Computed values

Calculations on H2 adsorbed on methylated amorphous SiO2 (a model of SiOCH), with 2.8 Si-CH3 and 1.4 OH per nm², carrying the product of O-H* + Mo(NtBu)2(NMe2)2 → O-Mo(NtBu)2(NMe2)* + HNMe2 (surface cell area 1.45 nm², p = 10 Pa) with transition-state theory on rev-vdW-DF2//r2SCAN+rVV10 (remark: not checked against measurements; one patch of a glass that a learned potential made; the reference surface relaxed to a lower form; the slab may have a lower form) yield a log10 θeq of the intact molecule at 250 °C, neglecting reactions of -8.1. Calculations on CF3C2H4SH adsorbed on bare W(110) (1.13 nm² cell, gas at 10 Pa) with transition-state theory on optB88-vdW//r2SCAN+rVV10 (remark: not checked against measurements) yield a log10 θeq of the intact molecule at 250 °C, neglecting reactions of -0.1. With transition-state theory on rev-vdW-DF2//r2SCAN+rVV10, we obtain for acetylacetone (enol) adsorbed on amorphous HfO2 with 6.7 OH per nm² (1.19 nm² cell, gas at 10 Pa) (remark: not checked against measurements; one patch of a glass that a learned potential made) a log10 θeq of the intact molecule at 250 °C, neglecting reactions of -3.7. With transition-state theory on r2SCAN+rVV10, we obtain for 2,2,6,6-tetramethyl-3,5-heptanedione (enol) adsorbed on bare Ru(0001) (1.57 nm² cell, gas at 10 Pa) a log10 θeq of the intact molecule at 250 °C, neglecting reactions of 0.0. Calculations on tetrakis(dimethylamido)molybdenum adsorbed on a full inhibitor layer of (dimethylamino)trimethylsilane (bound by SiMe3(NMe2) → SiC5H14N* + ½ H2; 2.0 per nm²), less one molecule per cell, on clean (110) surface of molybdenum (surface cell area 1.54 nm², p = 10 Pa) with transition-state theory on optB88-vdW//r2SCAN+rVV10 (remark: not checked against measurements; with estimated vibrations) yield a log10 θeq of the intact molecule at 250 °C, neglecting reactions of 0.0. Calculations on HfCl4 adsorbed on a full inhibitor layer of 2,2,6,6-tetramethyl-3,5-heptanedione (enol) (bound by Hthd + NH2* → C11H19O2* + NH3; 1.7 per nm²), less one molecule per cell, on amorphous Si3N4 with 4.3×10¹⁴ cm⁻² NH2 and 4.3×10¹⁴ cm⁻² NH (surface cell area 1.16 nm², p = 10 Pa) with transition-state theory on ωB97M-V//r2SCAN+rVV10 (remark: not checked against measurements; one patch of a glass that a learned potential made; the reference layer relaxed to a lower form; the slab has a lower form; with estimated vibrations) yield a log10 θeq of the intact molecule at 250 °C, neglecting reactions of 0.0. With transition-state theory on rev-vdW-DF2//r2SCAN+rVV10, we obtain for bis(dimethylamino)dimethylsilane adsorbed on O-terminated TiN(111) with 1 ML O on the sites of the next N layer and H on 1/3 of the O atoms (surface cell area 0.93 nm², p = 10 Pa) (remark: not checked against measurements) a log10 θeq of the intact molecule at 250 °C, neglecting reactions of -4.7. With transition-state theory on optB88-vdW//r2SCAN+rVV10, we obtain for tricarbonyl(trimethylenemethane)ruthenium adsorbed on a full inhibitor layer of acetylacetone (enol) (bound by Hacac + OH* → C5H7O2* + H2O; 3.6 per nm²), less one molecule per cell, on amorphous Al2O3 with 7.2 OH per nm² (1.11 nm² cell, gas at 10 Pa) (remark: not checked against measurements; one patch of a glass that a learned potential made; the slab has a lower form; with estimated vibrations) a log10 θeq of the intact molecule at 250 °C, neglecting reactions of -8.6. With transition-state theory on rev-vdW-DF2//r2SCAN+rVV10, we obtain for tris(dimethylamino)silane adsorbed on bare Cu(111) (0.88 nm² cell, gas at 10 Pa) (remark: this method missed its lab check on desorption) a log10 θeq of the intact molecule at 250 °C, neglecting reactions of -8.2.